Computed values

crystal, space group, case, method, remark, CBM depth below vacuum [eV], experimental value
tetragonal RhSbO₄, #109, "(101) facet, Sb-terminated, with O beneath, from the bulk band edges", HSE06 hybrid DFT, -, 2.96, -
rhombohedral Ba₃Gd₄O₉, #155, "(0001) facet, Gd-terminated, with 3 O beneath, from the bulk band edges", HSE06 hybrid DFT, -, -1.89, -
tetragonal BaPr₂MnS₅, #140, "(001) facet, terminated by a half-occupied layer of S, with BaMn beneath, from the bulk band edges", r2SCAN meta-GGA, 4f levels left out, 4.62, -
orthorhombic Cu₂SiS₃, #36, "(110) facet, CuSiS₂-terminated, with Cu₂S₂ beneath, from the bulk band edges", r2SCAN meta-GGA, -, 3.75, -
monoclinic Mg₅CoO₆, #12, "(111) facet, Mg₂O₂-terminated, with MgCoO₂ beneath, from the bulk band edges", HSE06 hybrid DFT, -, 0.60, -
hexagonal WSi2, P6222, "(10-11) surface, ending in Si over WSi, from the bulk band edges", HSE06 hybrid DFT, -, 4.19, -
rhombohedral Sb₂Se₃ (antimony triselenide), #167, "(0001) facet, Sb-terminated, with 3 Se beneath, from the bulk band edges", HSE06 hybrid DFT, -, 4.34, Sb2Se3 (Pnma): electron affinity = 4.15 eV
monoclinic MgB₂S₄O₁₆, #15, "(20-1) facet, terminated by 2 O, with O beneath, from the bulk band edges", HSE06 hybrid DFT, -, 2.48, -
orthorhombic InGaN₂, #26, "(110) facet, InGaN₂-terminated, with InGaN₂ beneath, from the bulk band edges", HSE06 hybrid DFT, -, 4.18, -
orthorhombic Ba₂ScInS₅, #36, "(010) facet, S-terminated, with InS beneath, from the bulk band edges", HSE06 hybrid DFT, -, 3.73, -
Li2Ta4O11, R-3c, "(01-12) surface, ending in half a plane of Li over O, from the bulk band edges", HSE06 hybrid DFT, -, 4.40, -
rhombohedral NaMn(CN)₃, #148, "(01-12) facet, N-terminated, with NaC beneath, from the bulk band edges", HSE06 hybrid DFT, -, 4.49, -
phase II cesium nitrate, -, "(10-10) facet, O-terminated, with O, O and 2 N beneath, from the bulk band edges", HSE06 hybrid DFT, -, 1.87, -
stannite-type CFTSe, -, "(101) facet, terminated by a half-occupied layer of Sn, with Se beneath, from the bulk band edges", r2SCAN meta-GGA, -, 5.05, -
monoclinic BaV₂O₆ (barium metavanadate), #12, "(20-1) facet, O-terminated, with V beneath, from the bulk band edges", r2SCAN meta-GGA, -, 5.36, -
trigonal SrRhTeO₆, #163, "(0001) facet, terminated by a half-occupied layer of Sr, with 3 O beneath, from the bulk band edges", HSE06 hybrid DFT, -, 2.76, -
cubic Rb₂PtI₆ (rubidium hexaiodoplatinate), #225, "(111) facet, RbI₃-terminated, with Pt beneath, from the bulk band edges", r²SCAN+rVV10, -, 5.15, -
orthorhombic BaMgF₄ (barium magnesium fluoride), #36, "(010) facet, F-terminated, with F and Ba beneath, from the bulk band edges", r2SCAN meta-GGA, -, 0.81, -
triclinic Hf₇TiO₁₆, #2, "(001) facet, terminated by 2 O, with HfTi beneath, from the bulk band edges", r2SCAN meta-GGA, -, 3.67, -
GaSb (gallium antimonide), -, "(100) facet, terminated by a half-occupied layer of Ga, with Sb beneath, from the bulk band edges", HSE06 hybrid DFT, -, 3.67, GaSb (F-43m): electron affinity = 4.03 eV
monoclinic La₃ONSe₂, #12, "(20-1) facet, O-terminated, with La beneath, from the bulk band edges", HSE06 hybrid DFT, -, 2.20, -
half-Heusler YPdSb, -, "(100) facet, terminated by a half-occupied layer of Pd, with YSb beneath, from the bulk band edges", r2SCAN meta-GGA, -, 3.35, -
monoclinic Ni₃GeS₄, #5, "(111) facet, terminated by 2 Ni, with Ge beneath, from the bulk band edges", r2SCAN meta-GGA, -, 4.61, -
WN2, Fd-3m, "(311) surface, ending in half a plane of N over W, from the bulk band edges", r2SCAN meta-GGA, -, 4.63, -